Simulation summary

[HSE06] Mg4ZnHgAs4 (P3m1), 1/1 SL: onset of the high-absorption region (α ≥ 10/μm) = 2.030 eV, reflectance at 589 nm = 38.90 %, index of refraction at 589 nm = 4.226, k at 589 nm = 0.598, index of refraction at 193 nm = 1.324, k at 193 nm = 2.617
[SCAN] RuWO4 (P-42_1m), 2/2 SL: formation enthalpy = -1.77 eV per atom
[HSE06] Hf2ZrTaW4Si4 (Aem2), 2/2 SL: average volume per atom = 15.9 Å³ per atom
[BEEF-vdW] Mn2Ga2Se5, atomically thin sheet, bilayer, 180° twist, Se above subsurface Se (remark: doubtful): spin polarisation of the electronic states near the Fermi level = 14.72 %